ZrVNi4 (C2/m) by PBEsol → lattice constant a 8.309 Å, lattice constant b 3.153 Å, lattice constant c 6.176 Å, density 8.274 g/cm³, mean distance to the nearest neighbour 2.467 Å, β of the conventional cell 110.8 °